DFT results

## CrMoB8 in No. 12
PET-OMat-S (machine-learned potential) results
bulk modulus B0: 256 GPa

## C4Si in No. 166
DFT-PBEsol results
bulk modulus B0: 301 GPa

## Hf2GeSn in No. 160
DFT-PBE results
bulk modulus B0: 88 GPa

## TcO3 in Pm-3m
DFT-PBE results
bulk modulus B0: 212 GPa

## blue gold (AuIn2)
r2SCAN+D4 results
bulk modulus B0: 73 GPa

## Zr2FePt3 in No. 166
MACE-MPA-0 (machine-learned potential) results
bulk modulus B0: 198 GPa

## CuScO2 in No. 194, keeping the CuInO2 lattice
DFT (LDA) results
bulk modulus B0: 113 GPa

## TaNbC2 in No. 187
PET-OMat-S (machine-learned potential) results
bulk modulus B0: 286 GPa

## In4Te2SeS in No. 6
MACE-MPA-0+D3(BJ) (machine-learned potential) results
bulk modulus B0: 23 GPa

## TmLi2In in No. 225, keeping the TmAu2In lattice
MACE-MPA-0 (machine-learned potential) results
bulk modulus B0: 37 GPa

## ZrCd2 in No. 227
PET-OMat-S (machine-learned potential) results
bulk modulus B0: 87 GPa

## Pt2PdNiSi4 in No. 6
MACE-MPA-0 (machine-learned potential) results
bulk modulus B0: 169 GPa

## GaAs in No. 186, keeping the InAs lattice
PW91 results
bulk modulus B0: 17 GPa
observed: unstrained GaAs (F-43m): bulk modulus = 74.7 GPa

## Ti2AlN3 in P63mc
DFT-PBE results
bulk modulus B0: 191 GPa

## Mn4GaAlC2 in No. 187
MACE-MPA-0 (machine-learned potential) results
bulk modulus B0: 123 GPa

## In2GaAlO6 in No. 146
MACE-MPA-0 (machine-learned potential) results
bulk modulus B0: 168 GPa